Calculated properties

HfLiTi in #129 by MS-PBEl → electronic DOS in a window of about ±0.2 eV centered on the Fermi energy 0.984 states/eV per atom
Ru2CuAl in P4mm by DFT (r2SCAN) → electronic DOS in a window of about ±0.2 eV centered on the Fermi energy 0.577 states/eV per atom, mean magnitude of the group velocity on the Fermi surface 2.375 10⁵ m/s, Drude plasma energy ħω_p averaged over directions 3.035 eV, ab-plane unscreened plasma frequency 3.223 eV, ħω_p,c 2.620 eV, ⟨ρλ⟩ (orientational average) 22.08 10⁻¹⁶ Ω m²
CCuNb₂S₂ in #156 by hybrid DFT (HSE06) → electronic DOS in a window of about ±0.2 eV centered on the Fermi energy 0.180 states/eV per atom
Ge₂LaSiZn in #107 by hybrid DFT (HSE06) → electronic DOS in a window of about ±0.2 eV centered on the Fermi energy 0.292 states/eV per atom